* t-Hf₀.₅Zr₀.₅O₂ (112) slab in vacuum (P42/nmc, 8 cation layers), indexing cell: 3.6 × 3.6 × 5.2 Å, cation order: alternating Hf/Zr planes, H₂O coverage: 2 per 37 Å² cell on each face: r2SCAN+rVV10 (remark: not checked against measurements; it may have no barrier to the lower form; sensitive to the arrangement of H; only metastable) mean bond length of H2O bound to 1 cation (at the face with the lower vacuum level) 2.24 Å, mean Bader charge of H2O bound to 1 cation (at the face with the lower vacuum level) 0.03 e